Calculated properties

third intermediate in the aqueous cleavage of the Si-N bond of Si(NH2)2-NH in the ring Si(NH2)2NH(SiH2NH)2 (a cluster model of silicon nitride) by F⁻, 3 further explicit waters, etchant at 1 mol/L, associative path; at this point: adduct by ωB97M-V/SMD//B3LYP-D4 -> WBI(Si–N_leaving) 0.40, intrinsic atomic orbital (IAO) charge on the Si center 1.75 e, IAO-derived partial atomic charge on the N being displaced -0.97 e, Si–F Wiberg index for the newly created bond 0.47
reaction SiC* → C* + Si* on Si-terminated MnP-type RhSi(011) (axes b < a < c) by harmonic transition-state theory on RPBE//rev-vdW-DF2 (remark: the surface itself rearranges) -> 200 °C forward rate constant, log10(k/s⁻¹) 12.1, 300 °C forward rate constant, log10(k/s⁻¹) 12.2, 400 °C forward rate constant, log10(k/s⁻¹) 12.3
gas-phase addition reaction of MoOF4 with BH3 giving MoH(BH2O)F4 by CCSD(T)//ωB97X-D3(BJ) (remark: not checked against measurements; its basis overbinds saddles with such heavy atoms, so the barrier is probably too low) -> enthalpy of the singlet transition state for step 1 of 2 relative to the separated reactants at 298 K 17.8 kJ mol⁻¹
α-cristobalite SiO2(101) surface with a single-silanol density of 4.9 nm⁻², reaction O-SiMe3* + Hf(NEtMe)4 → O-Hf(NEtMe)3* + SiMe3(NEtMe) (inhibitor's displacement; following O-H* + SiMe3(NMe2) → O-SiMe3* + HNMe2; the grafted Si is bonded to one O of the surface), cell cross-section 1.63 nm² parallel to the surface by r2SCAN+rVV10 -> Bader net atomic charge on the reacting O atom, transition state -1.62 e, Bader net atomic charge on the reacting Si atom, transition state 2.95 e, Bader net atomic charge on the reacting Hf atom, transition state 2.45 e, Bader net atomic charge on the reacting N atom, transition state -1.40 e
pristine Cu(111), C atom (bonded to 2 H, C and S) of intact adsorbed BuSH, areal coverage of 1.14 per square nanometer by r2SCAN ΔSCF on r2SCAN+rVV10 geometries (remark: its lab check passed, but had no case like this) -> C 1s XPS peak position on a Fermi-referenced binding-energy scale calibrated with one measured line 285.36 eV
gaseous PCl2(NHMe), name: dichloro(methylamino)phosphine by binary-encounter-Bethe (BEB) theory on Hartree-Fock orbitals with an ωB97M-V threshold (remark: not checked against measurements) -> total EI cross section (70 eV) 14.1 Å², total EI cross section (100 eV) 13.6 Å², total EI cross section (200 eV) 10.6 Å², total EI cross section (500 eV) 6.16 Å², total EI cross section (1000 eV) 3.70 Å²
bare Cu2O(111) surface, ordered monolayer of the amine C12H27N (R-NH2 → RNH2*, R = dodecyl), 4.84 molecules per square nanometre, with 3 in the computational cell by rev-vdW-DF2 (remark: a non-stoichiometric surface may be more stable; not every molecule is bonded to the surface; includes a rearrangement of the surface) -> no. of gauche bonds in tails 0 per cell, mean molecule–substrate bond count 0.67 per molecule, average length of the bonds between the molecule's nitrogen and surface copper 1.94 Å
the aqueous cleavage of the Si-Si bond of Si(OH)3-SiH3 (a cluster model of silicon) by NH2O⁻, 3 further explicit waters, etchant at 1 mol/L, associative path by LC-ωPBE-D3(BJ)/SMD//B3LYP-D4 (remark: this method missed its lab check; the change with temperature is unreliable; B3LYP-D4 and ωB97M-V disagree, so the saddle may be misplaced) -> log10 of the per-bond transition state theory rate in s⁻¹ at 80 °C in 1 M etchant 4.6